Calculated properties

In₂SbAs (No. 115) by PBE -> cell volume per atom 33.0 Å³ per atom
B2 PdAl (Pm-3m) by LDA -> electronic density of states near the Fermi level (within about 0.2 eV) 0.309 states/eV per atom, mean magnitude of the group velocity on the Fermi surface 10.58 10⁵ m/s, modulus of rigidity (Hill average) 57.17 GPa, VRH Young's modulus 155.4 GPa, elastic modulus C11 221.0 GPa, elastic modulus C12 165.6 GPa
Li₂TaPO₆ (No. 148) by PBE -> bulk modulus B 185 GPa
Sc₄Al₃N₇ (No. 166), R-3m order with 43% unlike pairs by PBEsol -> total energy with respect to the R3̄m configuration with 29% unlike-atom pairs -0.941 meV per atom
ZrPtSi (No. 62), +3% biaxial strain in the (001) plane by r2SCAN+D3(BJ) -> ΔE vs. the undeformed cell 31.41 meV per atom, mean in-plane stress (negative in compression) 9.829 GPa
LiNbV2O8 (Pmmn) by PBE+U -> a-axis lattice constant 3.677 Å, length of lattice vector b 8.413 Å, c lattice constant 9.775 Å
BiPb₂TaO₆ (No. 25) by PBE -> formation energy -1.71 eV atom⁻¹
Sn2GePb2 (R3m) by PBE -> electronic density of states near the Fermi level (within about 0.2 eV) 0.211 states/eV per atom